Computed values

LDA on r2SCAN+rVV10 geometries gives a slab model of the antipolar orthorhombic Pbca HfO2 (100) surface (free-standing, 6 cation layers) (atomic oxygen chemisorbed as peroxide, 1 per side in each 26 Å² surface cell, axes of the 10.0 × 5.2 × 5.0 Å cell) (remark: not checked against measurements) a specific surface energy (mean of both faces, relative to the crystal and free O2 at 0 K) of 2.14 J m⁻², an energy above the monoclinic bulk (space group P21/c), with O2 referenced to the free molecule at 0 K of 615.5 meV per cation, a polymorph energy of the bulk from which the slab was cut, measured from the monoclinic (P21/c) bulk of 28.9 meV per cation, a reaction energy per O added to the bare film as a peroxide from O2 (negative if favourable) of -0.039 eV and an absolute electrostatic potential energy difference between the vacuum regions on either side of the slab of 0.00 eV.

r2SCAN+rVV10//rev-vdW-DF2 predicts that Ir(acac)3* decomposition to Ir(CH3C(O)CC(CH3)O)(acac)2* and H* over Ir(211) (acac: acetylacetonate) (remark: this method puts whole depositions too far uphill) has a surface reaction energy ΔE, each adsorbate in its own cell of -1.89 eV.

RPBE//rev-vdW-DF2 predicts that adsorbed SiBr3CH3 on Si–Ti-terminated C54-TiSi2(131) (lattice constants ordered a < b < c) (remark: the same calculation in rev-vdW-DF2 missed its lab check) has a surface binding energy of the adsorbate, Eb (negative if bound) of -0.08 eV and an E_form using CH4, SiH4, HBr and H2 gases as references of -1.94 eV.

LAK on r2SCAN geometries predicts that an O vacancy holding one H (charge 0; as H on metal; the missing O was bonded to 1 In, 1 Ga and 1 Zn; nearest metals Zn at 1.8 Å, Ga at 1.8 Å, In at 2.5 Å, Ga at 3.1 Å and Zn at 3.2 Å) in amorphous In-Ga-Zn oxide (In:Ga:Zn = 1:3:2) (remark: not checked against measurements; a learned potential made the glass; this form is never the stable one in HSE06) has a second-moment width √M2 of the full In, Ga and H ESR hyperfine envelope of 118.5 mT, a standard deviation of the complete electron paramagnetic resonance line shape from hyperfine coupling to all indium, gallium and hydrogen nuclei but the single largest contributor of 12.0 mT and an unpaired-spin participation ratio relative to the cell size (about 170 atoms) of 0.031.

GGA-PBEsol predicts that wurtzite Al0.75Sc0.25N with Y on 8.33% of the cation sites (stress-free, one quasi-random Al32Sc12Y4N48 cell, uniform polarization reversal through the layered hexagonal structure) (remark: the same calculation in r2SCAN+rVV10 missed its lab check; real films switch at far lower fields) has an Ec (intrinsic, max. path slope, forward) of 12.7 MV/cm and an Ec,int from the path's maximum slope, backward direction of 11.5 MV/cm.

BEEF-vdW + harmonic transition-state theory on rescaled rev-vdW-DF2 geometries and vibrations gives Si diffusion into the Ta(110) surface (1.6 Si atoms/nm², from its most stable site on the surface to that 2.15 to 4.3 Å deep) (remark: not checked against measurements; the saddle leads to a state with a displaced host atom) a log10 of the rate coefficient in 1/s at 200 °C of -32.6, a log10 of the rate coefficient in 1/s at 300 °C of -24.8 and a log10 of the rate coefficient in 1/s at 400 °C of -19.3.

LDA on r2SCAN+rVV10 geometries predicts that a vacancy of O at the 180° domain wall on (100) in polar orthorhombic (Pca21) ZrO2 (with the tetragonal pattern reversed and the polar layers in register, charge 0, defect at (0.25, 0.75, 0.25) of the non-polar parent's cell, 3-fold O site, one defect per 51 Å² of wall) (remark: not checked against measurements) has an unsigned energy difference of the defect between the two domains of 0.001 eV.

HSE06 on r2SCAN+rVV10 geometries predicts that wurtzite-type AlN with boron substituted on 8.33% of the cation sites (σ = 0, Al44B4N48 SQS (one configuration), homogeneous P reversal, wurtzite → h-BN-like → inverted wurtzite) (remark: not checked against measurements) has a polarisation switching barrier of 271.2 meV per formula unit.

r²SCAN predicts that an O atom (bonded to 1 Si at 1.65 Å and 3 W at 2.17 to 2.25 Å; 1.4 Å outside the electrode's outer plane) in a stack of amorphous SiO2 between W(110) electrodes with 1.8 more O per nm² (remark: one small model of the interface; the stack has a lower, rebuilt form) has a q_Bader(O) in the ground state of -1.49 e.

LAK on r2SCAN geometries gives an O atom (bonded to 2 In and 1 Ga; 2.57 Å from the defect) at an O vacancy holding two H (charge 0; as two H on metals; the missing O was bonded to 1 In and 2 Ga; nearest metals Ga at 1.8 Å, In at 2.1 Å, Ga at 2.5 Å, Zn at 3.3 Å and Ga at 3.4 Å) in non-crystalline In–Ga–Zn oxide with [In]:[Ga]:[Zn] = 2:3:1 (remark: such values missed their lab check; a learned potential made the glass) a ¹⁷O QCC (C_Q) of 4.65 MHz.

CCSD(T)//ωB97X-D3(BJ) predicts that the gas-phase ion-pair formation e⁻ + SiF2(SMe) → SiF2⁺ + SMe⁻ + e⁻ (remark: not checked against measurements) has a 0 K thermochemical limit for the reaction of 10.56 eV.

r²SCAN predicts that θ-CuAl2 with Mg substituted on Cu sites at the (101)[010] symmetric tilt grain boundary (most energetically favourable site, 1 impurity atom per 0.92 nm²) (remark: a lower structure of the clean boundary exists) has a nearest Cu neighbor distance of the Mg solute of 2.54 angstrom, a nearest Al neighbor distance of the Mg solute of 2.67 angstrom and an atomic volume of the Mg solute (Voronoi) of 17.0 Å³.

harmonic transition-state theory on optB88-vdW//rev-vdW-DF2 predicts that the reaction CCN* → CN* + C* on Ru/Si-terminated CsCl-type RuSi(110) (remark: the same calculation in rev-vdW-DF2 missed its lab check on barriers) has a log₁₀ of the forward rate constant kf (s⁻¹) at 200 °C of -1.2, a log₁₀ of the forward rate constant kf (s⁻¹) at 300 °C of 1.2, a log₁₀ of the forward rate constant kf (s⁻¹) at 400 °C of 2.9 and a log10 of the backward rate constant in site⁻¹ s⁻¹ at 300 °C and unit coverages of 3.8.

HSE06-D3(BJ) on r2SCAN+rVV10 geometries gives a bilayer of WSSe (Se-W-S from the bottom) on MoSe2 in AbA AcA stacking (sites lettered from the bottom, anions in capitals, strained to a common lattice) (remark: not checked against measurements) a ΔV (top vacuum − bottom vacuum) of -720.6 mV.

HSE06 ΔSCF on r2SCAN geometries predicts that a Ga atom (with a share of the trapped electrons; neighbours O at 1.89, 1.91 and 1.95 Å; nearest metal Ga at 2.48 Å; 3.94 Å from the defect) at interstitial H (charge -1; as a hydroxyl; nearest metals Ga at 2.3 Å, Zn at 2.4 Å, Ga at 2.5 Å, Ga at 2.6 Å and Ga at 2.7 Å) in amorphous Ga-Zn mixed oxide with a molar Ga-to-Zn ratio of 5:1 (remark: not checked against measurements; a learned potential made the glass; metals trap two of the electrons, and in HSE06 such forms are almost never as stable as charge +1; includes a lasting rearrangement of the glass; without the cell's charged background, about 0.2 eV higher per unit of positive charge) has a core-electron binding energy shift ΔCEBE of Ga 2p from the Ga mean in the defect-free film of -0.48 eV.

r2SCAN+rVV10//rev-vdW-DF2 predicts that Rh(111) with adsorbed HCl (remark: the same calculation in rev-vdW-DF2 missed its lab check on binding energies; the slab's lower magnetic state isn't used) has a ΔG_ads (harmonic approximation, 200 °C, 10 Pa) of 0.49 eV, a ΔG_ads (harmonic approximation, 300 °C, 10 Pa) of 0.68 eV and a ΔG_ads (harmonic approximation, 400 °C, 10 Pa) of 0.86 eV.

rev-vdW-DF2 predicts that the reaction 3 Mo(CO)6(g) + 1/3 Si3H8(g) → Mo3Si(s) + 18 CO(g) + 4/3 H2(g) (remark: this method missed its lab check, putting depositions too far uphill) has a ΔE_elec of reaction of 13.74 eV, a Gibbs free energy of reaction at 200 °C and 1 bar partial pressure of each gas of 2.00 eV, a Gibbs free energy of reaction at 300 °C and 1 bar partial pressure of each gas of -0.23 eV and a Gibbs free energy of reaction at 400 °C and 1 bar partial pressure of each gas of -2.42 eV.

r2SCAN on r2SCAN+rVV10 geometries gives a surface Co atom (bonded to H and 9 Co, and to C of the adsorbate; 0.1 Å above the adsorbate-free surface's top heavy atom) beside reacted RuCp2 (split into C10H9Ru (on Co) and H (on Co)) on bare Co(0001) (coverage 1.19 per nm²) (remark: other products may be lower) a ground-state q_Bader(Co) of 0.21 e, a Bader charge on Co in the core-hole state, including the charge of the hole of 0.06 e, an on-site spin magnetic moment μs of Co (ground state, no core hole) of 1.82 Bohr magnetons and a local spin moment of Co in the presence of the core hole of 0.42 Bohr magnetons.

r2SCAN with HSE06 band edges predicts that the Se_{N} defect in sinoite (Si2ON2) (remark: an unsure finite-size correction; such peaks were too low in GaN; this method missed its lab check on levels) has an Eem (radiative h⁺ capture, initial charge -3) of 4.59 eV.

PBEsol (partly with r2SCAN force constants) + T-matrix and Boltzmann transport gives the Ge_{C} defect in 4H-SiC (space group P63mc) (polytype 4H, h-type C site, defect charge +1, unpaired electrons: 1, carrier scattering omitted, 1E20 defects/cm3, temperature 300 K, relaxation-time approx.) (remark: the same calculation in r2SCAN missed its lab check on dopants that give free carriers; the defect's scattering is probably a little low; leaves out scattering by the defect's spin or reorientation; rough, as its electronic state depends on the k-points; sensitive to a small gap between the defect's levels) a frequency below which phonons contribute 50% of κL of 2.3 THz and a MFP at the 50% point of the phonon thermal conductivity accumulation function of 1500 nm.

r2SCAN-D4//ωB97X-D3(BJ) gives the reaction InOI(g) → InO(g) + I(g) (remark: not checked against measurements) a dissociation energy at 0 K of 2.31 eV.

rev-vdW-DF2 gives the reaction Ni(CH3CH(CH3)NCHCNCH(CH3)CH3)(iPr-dad)* → Ni(iPr-dad)* + CH3CH(CH3)NCHCNCH(CH3)CH3* on Si-terminated NiSi2(111) (iPr-dad: 1,4-diisopropyl-1,4-diazabutadiene) a length of the breaking Ni-N bond in the transition state of 2.69 angstrom, a TS imaginary mode frequency with a frozen slab (absolute value) of 168 1/cm, a Q_ads^TS (Bader, net) of -2.75 e and a ZPE correction to Ea,fwd of -0.02 eV.

harmonic transition-state theory on optB88-vdW//rev-vdW-DF2 gives the elementary step *NH3 + *I → *NH2 + *HI on the Si-terminated RhSi(011) surface (MnP structure, b < a < c) (remark: the same calculation in rev-vdW-DF2 missed its lab check on barriers) a log10 of the forward rate constant in s⁻¹ at 200 °C, per site at unit coverages of 1.4, a log10 of the forward rate constant in s⁻¹ at 300 °C, per site at unit coverages of 3.6, a log10 of the forward rate constant in s⁻¹ at 400 °C, per site at unit coverages of 5.1 and a log10 of the backward rate constant in site⁻¹ s⁻¹ at 300 °C and unit coverages of 11.5.

HSE06 on r2SCAN geometries predicts that S replacing C at the coherent twin interface with (111) twin plane in C (space group Fd-3m) (charge state 0) (remark: not checked against measurements) has an E_seg at the site nearest the fault plane, negative for binding of -0.348 eV.